Calculated properties

Q: What does derived from displacements and Berry phases for the dielectric response (r²SCAN+U) give for post-perovskite Fe2O3 in Cmcm?
A: The mean infrared-active phonon frequency is 179 1/cm.

Task: estimate the derived from displacements and Berry phases for the dielectric response (r²SCAN+U) result for Ba4CaCu2V4F28 in C2.
Answer: mean infrared-active phonon frequency 67 1/cm

Task: estimate the derived from displacements and Berry phases for the dielectric response (r²SCAN) result for Ni$_{3}$Mo$_{2}$O$_{11}$Te in C2/m.
Answer: mean infrared-active phonon frequency 253 1/cm

Task: estimate the derived from displacements and Berry phases for the dielectric response (r²SCAN+U) result for VMnLiF$_{6}$ in P321.
Answer: mean infrared-active phonon frequency 211 1/cm